Simulation summary

Compound	Case	Theory	Remark	Result
amorphous SiO2 with an areal fluorine density of 4.1 atoms/nm²	etch step (*O)2SiF2 + H2O(g) → (*O)SiF2(OH) + *OH (H2O breaking the Si-O back bond), cleavage of the 1.61 Å bond of the Si initially coordinated by F at 1.56 and 1.58 Å and O at 1.60 and 1.61 Å, cell area 1.45 nm²	transition-state theory on HSE06-D3(BJ)//r²SCAN+rVV10	r2SCAN+rVV10 missed its lab check on barriers; one patch of a glass that a learned potential made; one site of one small amorphous model; the surface is metastable, as it has a lower form	log10 of the rate of crossing the barrier in s⁻¹ (from the gas at 1 Torr, per free site, 25 °C) -12.0; log10 of the rate of crossing the barrier in s⁻¹ (from the gas at 1 Torr, per free site, 250 °C) -5.9; log10 of the rate of crossing the barrier in s⁻¹ (from the gas at 1 Torr, per free site, 600 °C) -2.5; log10 of the rate constant of crossing the barrier in s⁻¹ (from the adsorbed state, 25 °C) -6.6; log10 of the rate constant of crossing the barrier in s⁻¹ (from the adsorbed state, 250 °C) 1.1
H/Si(110) at a coverage of one H on every top-layer Si atom	etch step (*Si)(*SiH)2SiH + NH3(g) → (*Si)(*SiH)SiH(NH2) + *SiH2 (NH3 breaking the Si-Si chain bond), 1.25 nm² surface cell	transition-state theory on rev-vdW-DF2//r²SCAN+rVV10	r2SCAN+rVV10 missed its lab check on barriers	log10 of the rate of crossing the barrier in s⁻¹ (from the gas at 1 Torr, per free site, 25 °C) -23.7; log10 of the rate of crossing the barrier in s⁻¹ (from the gas at 1 Torr, per free site, 250 °C) -12.5; log10 of the rate of crossing the barrier in s⁻¹ (from the gas at 1 Torr, per free site, 600 °C) -6.3; log10 of the rate constant of crossing the barrier in s⁻¹ (from the adsorbed state, 25 °C) -17.5
4H-SiC(000-1) that is otherwise covered with H	reaction SiCl4(g) → SiCl3* + Cl* (dissociative adsorption) at two neighbouring top atoms (bare C and bare C), 0.98 nm² surface cell	transition-state theory on rev-vdW-DF2//r²SCAN+rVV10	r2SCAN+rVV10 missed its lab check on barriers; a spin crossing wasn't calculated	log10 of the rate of crossing the barrier in s⁻¹ (from the gas at 1 Torr, per free site, 1100 °C) 0.7; log10 of the rate of crossing the barrier in s⁻¹ (from the gas at 1 Torr, per free site, 1350 °C) 1.0; log10 of the rate of crossing the barrier in s⁻¹ (from the gas at 1 Torr, per free site, 1600 °C) 1.3; log10 of the rate constant of crossing the barrier in s⁻¹ (from the adsorbed state, 1100 °C) 9.7
clean AlN(000-1)-2×2 with Al adatoms	reaction SiH4(g) → SiH3* + H* (dissociative adsorption; SiH3 goes to the Al adatom and H to the N rest atom) at an adatom and the nearest rest atom (bare Al and bare N), 1.00 nm² cell	transition-state theory on RPBE//r²SCAN+rVV10	r2SCAN+rVV10 missed its lab check on barriers; a lower path may exist	log10 of the rate of crossing the barrier in s⁻¹ (from the gas at 1 Torr, per free site, 1100 °C) 3.3; log10 of the rate of crossing the barrier in s⁻¹ (from the gas at 1 Torr, per free site, 1350 °C) 3.4; log10 of the rate of crossing the barrier in s⁻¹ (from the gas at 1 Torr, per free site, 1600 °C) 3.5
clean GaN(10-10) surface	reaction C3H8(g) → CH(CH3)2* + H* (dissociative adsorption; CH(CH3)2 goes to the Ga atom and H to the N atom) at two bonded surface atoms (bare Ga and bare N), 1.32 nm² surface cell	transition-state theory on HSE06-D3(BJ)//r²SCAN+rVV10	r2SCAN+rVV10 missed its lab check on barriers	log10 of the rate of crossing the barrier in s⁻¹ (from the gas at 1 Torr, per free site, 700 °C) -1.0; log10 of the rate of crossing the barrier in s⁻¹ (from the gas at 1 Torr, per free site, 900 °C) -0.4; log10 of the rate of crossing the barrier in s⁻¹ (from the gas at 1 Torr, per free site, 1100 °C) 0.1; log10 of the rate constant of crossing the barrier in s⁻¹ (from the adsorbed state, 700 °C) 7.2; log10 of the rate constant of crossing the barrier in s⁻¹ (from the adsorbed state, 900 °C) 8.2; log10 of the rate constant of crossing the barrier in s⁻¹ (from the adsorbed state, 1100 °C) 8.9
Ge(001)-(2×1):H surface, apart from the reacting sites	reaction Ge2H6(g) → GeH3* + GeH3* (dissociative adsorption; GeH3 goes to the Sn atom and GeH3 to the Ge atom) at the two atoms of one dimer (bare Ge and bare Sn), 2.56 nm² surface cell	transition-state theory on RPBE//r²SCAN+rVV10	r2SCAN+rVV10 missed its lab check on barriers; a lower path may exist	log10 of the rate of crossing the barrier in s⁻¹ (from the gas at 1 Torr, per free site, 300 °C) -9.2; log10 of the rate of crossing the barrier in s⁻¹ (from the gas at 1 Torr, per free site, 400 °C) -7.6; log10 of the rate of crossing the barrier in s⁻¹ (from the gas at 1 Torr, per free site, 500 °C) -6.3
bare rutile TiO2(110)	etch step CH2F2(g) → CH2F (on 1 O and 1 Ti) + F (on 1 Ti) (CH2F2 breaking its C-F bond), 1.15 nm² cell	transition-state theory on ωB97M-V//r²SCAN+rVV10	not checked against measurements; sensitive to the slab's thickness	log10 of the rate of crossing the barrier in s⁻¹ (from the gas at 1 Torr, per free site, 250 °C) -7.4; log10 of the rate of crossing the barrier in s⁻¹ (from the gas at 1 Torr, per free site, 600 °C) -3.7; log10 of the rate constant of crossing the barrier in s⁻¹ (from the adsorbed state, 25 °C) -15.0; log10 of the rate constant of crossing the barrier in s⁻¹ (from the adsorbed state, 250 °C) -3.1; log10 of the rate constant of crossing the barrier in s⁻¹ (from the adsorbed state, 600 °C) 3.3
Ge(100)-(2×1):OH,H with one OH and one H per dimer and the OH groups aligned along one side of the row	reaction O-H* + MoO2Cl2 → O-MoO2Cl* + HCl (first ligand exchange), 1.28 nm² surface cell	transition-state theory on RPBE//r²SCAN+rVV10	r2SCAN+rVV10 missed its lab check on barriers	log10 of the rate of crossing the barrier in s⁻¹ (from the gas at 1 Torr, per free site, 200 °C) -8.1; log10 of the rate of crossing the barrier in s⁻¹ (from the gas at 1 Torr, per free site, 300 °C) -6.7; log10 of the rate of crossing the barrier in s⁻¹ (from the gas at 1 Torr, per free site, 400 °C) -5.7
adsorbate-free amorphous HfO2	etch step CCl4(g) → CCl3 (near the surface, with no covalent bond to it) + Cl (on 1 Hf), where the CCl3 is held as a cation (CCl4 breaking its C-Cl bond), 1.19 nm² surface cell	transition-state theory on HSE06-D3(BJ)//r²SCAN+rVV10	not checked against measurements; one patch of a glass that a learned potential made	log10 of the rate of crossing the barrier in s⁻¹ (from the gas at 1 Torr, per free site, 250 °C) 3.4; log10 of the rate of crossing the barrier in s⁻¹ (from the gas at 1 Torr, per free site, 600 °C) 2.9; log10 of the rate constant of crossing the barrier in s⁻¹ (from the adsorbed state, 25 °C) 0.6; log10 of the rate constant of crossing the barrier in s⁻¹ (from the adsorbed state, 250 °C) 5.9; log10 of the rate constant of crossing the barrier in s⁻¹ (from the adsorbed state, 600 °C) 8.7
clean Si(001)-2x1, Ge top layer	reaction Si2H6(g) → Si2H5* + H* (dissociative adsorption) at the two atoms of one dimer (bare Ge and bare Ge), 2.36 nm² surface cell	transition-state theory on rev-vdW-DF2//r²SCAN+rVV10	r2SCAN+rVV10 missed its lab check on barriers	log10 of the rate of crossing the barrier in s⁻¹ (from the gas at 1 Torr, per free site, 400 °C) 0.6; log10 of the rate of crossing the barrier in s⁻¹ (from the gas at 1 Torr, per free site, 600 °C) 0.9; log10 of the rate of crossing the barrier in s⁻¹ (from the gas at 1 Torr, per free site, 800 °C) 1.1; log10 of the rate of crossing the barrier in s⁻¹ (from the gas at 1 Torr, per free site, 1000 °C) 1.3; log10 of the rate constant of crossing the barrier in s⁻¹ (from the adsorbed state, 400 °C) 7.7; log10 of the rate constant of crossing the barrier in s⁻¹ (from the adsorbed state, 600 °C) 8.6
clean tetragonal SrTiO3(001) with SrO as the outermost layer	etch step CF3I(g) → CF3 (on 1 O and 2 Sr) + I (on 2 Sr) (CF3I breaking its C-I bond), 1.21 nm² surface cell	transition-state theory on HSE06-D3(BJ)//r²SCAN+rVV10	not checked against measurements	log10 of the rate of crossing the barrier in s⁻¹ (from the gas at 1 Torr, per free site, 250 °C) -7.5; log10 of the rate of crossing the barrier in s⁻¹ (from the gas at 1 Torr, per free site, 600 °C) -3.6; log10 of the rate constant of crossing the barrier in s⁻¹ (from the adsorbed state, 25 °C) -20.6; log10 of the rate constant of crossing the barrier in s⁻¹ (from the adsorbed state, 250 °C) -6.2; log10 of the rate constant of crossing the barrier in s⁻¹ (from the adsorbed state, 600 °C) 1.4
amorphous InGaZnO4 with 6.9 OH per nm²	reaction O-Si(SiCl3)Cl2* + H2O → O-Si(SiCl3)Cl(OH)* + HCl (co-reactant's ligand exchange; following O-H* + Si2Cl6 → O-Si(SiCl3)Cl2* + HCl; the grafted Si is bonded to one O of the surface; SiCl3 = trichlorosilyl), 1.16 nm² cell	transition-state theory on rev-vdW-DF2//r²SCAN+rVV10	r2SCAN+rVV10 missed its lab check on barriers; one patch of a glass that a learned potential made	log10 of the rate of crossing the barrier in s⁻¹ (from the gas at 1 Torr, per free site, 100 °C) 0.8; log10 of the rate of crossing the barrier in s⁻¹ (from the gas at 1 Torr, per free site, 200 °C) 1.0; log10 of the rate of crossing the barrier in s⁻¹ (from the gas at 1 Torr, per free site, 300 °C) 1.2; log10 of the rate of crossing the barrier in s⁻¹ (from the gas at 1 Torr, per free site, 400 °C) 1.4; log10 of the rate constant of crossing the barrier in s⁻¹ (from an intermediate, 100 °C) 1.7; log10 of the rate constant of crossing the barrier in s⁻¹ (from an intermediate, 200 °C) 4.1
LaF3 (0001)	ligand transfer F* + SiCl4 → Cl* + SiFCl3, which hands Cl to a top La atom (originally bonded to 9 F; already with 1 Cl in place of as many F), 1.33 nm² surface cell	transition-state theory on r²SCAN+rVV10	this method missed its lab check on barriers; other bonds change too; the barrier may be largely the molecule's release from another site	log10 of the rate of crossing the barrier in s⁻¹ (from the gas at 1 Torr, per free site, 150 °C) 2.9; log10 of the rate of crossing the barrier in s⁻¹ (from the gas at 1 Torr, per free site, 250 °C) 2.6; log10 of the rate of crossing the barrier in s⁻¹ (from the gas at 1 Torr, per free site, 350 °C) 2.4; log10 of the rate constant of crossing the barrier in s⁻¹ (from the adsorbed state, 150 °C) 7.1; log10 of the rate constant of crossing the barrier in s⁻¹ (from the adsorbed state, 250 °C) 8.1; log10 of the rate constant of crossing the barrier in s⁻¹ (from the adsorbed state, 350 °C) 8.7
hydroxylated bixbyite In2O3(111), OH_br density = 3.4 nm⁻² (br = bridging)	reaction O-H* + InCp → O-In* + CpH (first ligand exchange), 1.78 nm² surface cell	transition-state theory on HSE06-D3(BJ)//r²SCAN+rVV10	r2SCAN+rVV10 missed its lab check on barriers; a higher saddle may lie on the way; a lower path may exist	log10 of the rate of crossing the barrier in s⁻¹ (from the gas at 1 Torr, per free site, 300 °C) 1.6; log10 of the rate of crossing the barrier in s⁻¹ (from the gas at 1 Torr, per free site, 400 °C) 1.6
fluorinated wurtzite ZnO (10-10) surface with an F coverage of 11.9 nm⁻²	ligand transfer F* + SiCl2(CH3)2 → Cl* + SiFCl(CH3)2, which hands Cl to a top Zn atom (originally bonded to 4 F and 1 O), 1.34 nm² surface cell	transition-state theory on HSE06-D3(BJ)//r²SCAN+rVV10	r2SCAN+rVV10 missed its lab check on barriers; a higher saddle may lie on the way; the surface is metastable, as it has a lower form	log10 of the rate of crossing the barrier in s⁻¹ (from the gas at 1 Torr, per free site, 150 °C) -0.2; log10 of the rate of crossing the barrier in s⁻¹ (from the gas at 1 Torr, per free site, 250 °C) -0.1; log10 of the rate of crossing the barrier in s⁻¹ (from the gas at 1 Torr, per free site, 350 °C) 0.0; log10 of the rate constant of crossing the barrier in s⁻¹ (from the adsorbed state, 150 °C) 4.4; log10 of the rate constant of crossing the barrier in s⁻¹ (from the adsorbed state, 250 °C) 5.8; log10 of the rate constant of crossing the barrier in s⁻¹ (from the adsorbed state, 350 °C) 6.8
free sheet of graphene	etch step O3(g) → O (on 2 C) + O2 (near the surface, with no covalent bond to it) (O3 breaking its O-O bond), 1.30 nm² cell	transition-state theory on RPBE//r²SCAN+rVV10	not checked against measurements; its electronic state is in doubt	log10 of the rate of crossing the barrier in s⁻¹ (from the gas at 1 Torr, per free site, 25 °C) -15.7; log10 of the rate of crossing the barrier in s⁻¹ (from the gas at 1 Torr, per free site, 250 °C) -8.1; log10 of the rate of crossing the barrier in s⁻¹ (from the gas at 1 Torr, per free site, 600 °C) -3.9
β-Si3N4(0001) surface with 6.0 NH2/nm² and 6.0 NH/nm²	reaction N-BCl2* + NH3 → N-BCl(NH2)* + HCl (co-reactant's ligand exchange; following N-H* + BCl3 → N-BCl2* + HCl; the grafted B is bonded to one NH of the surface), 1.50 nm² surface cell	transition-state theory on rev-vdW-DF2//r²SCAN+rVV10	r2SCAN+rVV10 missed its lab check on barriers; the products lie above the transition state	log10 of the rate of crossing the barrier in s⁻¹ (from the gas at 1 Torr, per free site, 300 °C) 4.4; log10 of the rate of crossing the barrier in s⁻¹ (from the gas at 1 Torr, per free site, 400 °C) 4.0; log10 of the rate constant of crossing the barrier in s⁻¹ (from the adsorbed state, 100 °C) 8.9; log10 of the rate constant of crossing the barrier in s⁻¹ (from the adsorbed state, 200 °C) 9.8; log10 of the rate constant of crossing the barrier in s⁻¹ (from the adsorbed state, 300 °C) 10.4; log10 of the rate constant of crossing the barrier in s⁻¹ (from the adsorbed state, 400 °C) 10.8
clean Si(001)-(2×1) with a single subsurface P dopant atom just under the site	reaction SiH4(g) → SiH3* + H* (dissociative adsorption) at the two atoms of one dimer (bare Si and bare Si), 2.36 nm² surface cell	transition-state theory on HSE06-D3(BJ)//r²SCAN+rVV10	r2SCAN+rVV10 missed its lab check on barriers; its electronic state is in doubt	log10 of the rate of crossing the barrier in s⁻¹ (from the gas at 1 Torr, per free site, 400 °C) 4.2; log10 of the rate of crossing the barrier in s⁻¹ (from the gas at 1 Torr, per free site, 600 °C) 3.9; log10 of the rate of crossing the barrier in s⁻¹ (from the gas at 1 Torr, per free site, 800 °C) 3.8; log10 of the rate of crossing the barrier in s⁻¹ (from the gas at 1 Torr, per free site, 1000 °C) 3.7; log10 of the rate constant of crossing the barrier in s⁻¹ (from the adsorbed state, 400 °C) 10.3; log10 of the rate constant of crossing the barrier in s⁻¹ (from the adsorbed state, 600 °C) 10.6